DFT results

SiO₂ in non-crystalline form, reaction Si-O + CH3OH → Si-OCH3 + H-O of one molecule with one Si-O bond, at one 1.62 Å bond picked for a low product, with the attacked Si bonded to 4 O, and the leaving O to 2 Si at an angle of 143° to the bond, with the molecule beside it, before it reacts
functional: r²SCAN+rVV10
remark: a learned potential made the glass
separation between the Si under attack and the departing O: 1.62 angstrom
internuclear distance r between the attacked silicon and the oxygen of the attacking molecule: 2.77 angstrom
d(O_molecule–H_transferred): 0.97 angstrom
leaving O–transferred H separation: 3.20 angstrom